Simulation summary

With r²SCAN, we obtain for a complex of hydrogen in an interstitial position and a carbon-on-arsenic substitution in cubic boron arsenide (space group F4̄3m) (charge -1, C3v symmetry, local vibrational mode: the 4th highest of 7 found about its light atoms, mostly of atoms other than the defect's H and C, 2-fold degenerate, in a phonon gap) (remark: further local modes may be missing) a share of the mode's kinetic energy (on a B 1.64 Å from the defect's C, the highest in share of 3 such) of 0.16, a share of the mode's kinetic energy (on a B 1.64 Å from the defect's C, the 2nd highest in share of 3 such) of 0.15 and a share of the mode's kinetic energy (on a B 1.64 Å from the defect's C, the 3rd highest in share of 3 such) of 0.15.